Calculated properties

ScIn$_{6}$GaN$_{8}$ (Pm, No. 6), neutral Ga-on-In antisite (Ga$_\text{In}$) (site 5 of 6), 32-site supercell, all Δμ = 0 relative to the elemental phases; HSE06; formation energy: -0.91 eV
La3IrPd2Sn3 (P-62m), neutral La interstitial, 27-atom cell, from the pure elements; AM05 (remark: doubtful: it includes the strain energy of another functional's geometry); formation energy: 4.17 eV
MgHfTi2O7 (C2), neutral Ti interstitial, 33-atom cell, from the pure elements; r2SCAN+rVV10 (remark: doubtful: it includes the strain energy of another functional's geometry); formation energy: 1.04 eV
Hf$_{6}$Fe$_{5}$Ni (Immm, No. 71), neutral Hf-on-Fe antisite (Hf$_\text{Fe}$) (site 2 of 3), 24-site supercell, all Δμ = 0 relative to the elemental phases; HSE06 (remark: doubtful: it includes the strain energy of another functional's geometry); formation energy: 3.35 eV
Rb$_{2}$KAs (P6$_{3}$/mmc, No. 194), neutral interstitial F atom (F$_\text{i}$), 32-site supercell, all Δμ = 0 relative to the elemental phases; PBEsol; formation energy: -4.46 eV
Sn$_{2}$Ge$_{3}$SiN$_{8}$ (R3m, No. 160), neutral Ge monovacancy (V$_\text{Ge}$), 28-site supercell, all Δμ = 0 relative to the elemental phases; MACE-MPA-0 (machine-learned potential); formation energy: 5.93 eV
In2BiTe (R-3m), neutral Bi-on-In antisite, 28-atom cell, from the pure elements; OFR2 (remark: doubtful: it includes the strain energy of another functional's geometry); formation energy: 0.18 eV
Mg$_{4}$La$_{2}$IrCu (Amm2, No. 38), neutral native Ir interstitial (Ir$_\text{i}$), 24-site supercell, all Δμ = 0 relative to the elemental phases; SevenNet-l3i5 (machine-learned potential); formation energy: -0.39 eV
SrAg$_{2}$Si$_{2}$ (I4/mmm, No. 139), neutral Si monovacancy (V$_\text{Si}$), 25-site supercell, all Δμ = 0 relative to the elemental phases; MACE-MPA-0 (machine-learned potential); formation energy: 1.23 eV
HgRhF$_{6}$ (R$\bar{3}$, No. 148), neutral Hg monovacancy (V$_\text{Hg}$), 32-site supercell, all Δμ = 0 relative to the elemental phases; r2SCAN; formation energy: 3.06 eV
Ni$_{5}$GaSe$_{8}$ (I$\bar{4}$m2, No. 119), neutral Se monovacancy (V$_\text{Se}$) (next to 4 Ni), 28-site supercell, all Δμ = 0 relative to the elemental phases; LDA (remark: doubtful: it includes the strain energy of another functional's geometry); formation energy: 2.07 eV
Cd$_{2}$SnZn$_{2}$Te$_{5}$ (Cm, No. 8), neutral Te monovacancy (V$_\text{Te}$) (next to 2 Zn), 30-site supercell, all Δμ = 0 relative to the elemental phases; OFR2 (remark: doubtful: it includes the strain energy of another functional's geometry); formation energy: 1.22 eV
Mg$_{5}$Cd$_{3}$S$_{8}$ (P$\bar{4}$, No. 81), neutral Cd-on-Mg antisite (Cd$_\text{Mg}$) (site 4 of 4), 32-site supercell, all Δμ = 0 relative to the elemental phases; SCAN (remark: doubtful: it includes the strain energy of another functional's geometry); formation energy: 1.79 eV
C15 ZrFe$_{2}$, neutral Zr monovacancy (V$_\text{Zr}$), 24-atom cell, Fe-rich growth conditions; r2SCAN; formation energy: 2.69 eV
W$_{3}$Si$_{5}$C$_{8}$ (Pm, No. 6), neutral C monovacancy (V$_\text{C}$) (site 8 of 8), 64-site supercell, all Δμ = 0 relative to the elemental phases; PBEsol; formation energy: 1.08 eV
SrZnBiSb (C2/m, No. 12), neutral Sb-on-Bi antisite (Sb$_\text{Bi}$), 32-site supercell, all Δμ = 0 relative to the elemental phases; SevenNet-0 (machine-learned potential); formation energy: -0.12 eV
In2Al5As4Sb3 (Cm), neutral As vacancy (site 4 of 4), 42-atom cell, from the pure elements; MACE-MPA-0 (machine-learned potential); formation energy: 3.16 eV
Ga$_{6}$PAs$_{4}$Sb (Cm, No. 8), neutral Ga monovacancy (V$_\text{Ga}$) (site 1 of 6), 36-site supercell, all Δμ = 0 relative to the elemental phases; OFR2 (remark: doubtful: it includes the strain energy of another functional's geometry); formation energy: 2.66 eV
Pt$_{4}$AuCu (P4/mmm, No. 123), neutral Cu monovacancy (V$_\text{Cu}$), 24-site supercell, all Δμ = 0 relative to the elemental phases; HSE06 (remark: doubtful: it includes the strain energy of another functional's geometry); formation energy: 1.82 eV
Y$_{3}$VPd$_{12}$ (P4/mmm, No. 123), neutral Y monovacancy (v$_\text{Y}$) (site 1 of 2), 32-site supercell, all Δμ = 0 relative to the elemental phases; r2SCAN; formation energy: 5.45 eV
SnGe5 (P-3m1), neutral Ge vacancy (site 5 of 5), 36-atom cell, Ge-rich; r2SCAN+SOC (remark: doubtful: it includes the strain energy of another functional's geometry); formation energy: 2.71 eV
Pd$_{7}$ZnAs$_{2}$Te$_{2}$ (I4/mmm, No. 139), neutral Te-on-As antisite (Te$_\text{As}$), 24-site supercell, all Δμ = 0 relative to the elemental phases; HSE06 (remark: doubtful: it includes the strain energy of another functional's geometry); formation energy: -0.05 eV
YMn2Ge2 (I4/mmm), neutral Y interstitial, 25-atom cell, from the pure elements; mBEEF (remark: doubtful: it includes the strain energy of another functional's geometry); formation energy: 4.55 eV
TaMnB$_{4}$ (P6/mmm, No. 191), neutral B monovacancy (V$_\text{B}$), 48-site supercell, all Δμ = 0 relative to the elemental phases; r2SCAN+rVV10 (remark: doubtful); formation energy: 0.56 eV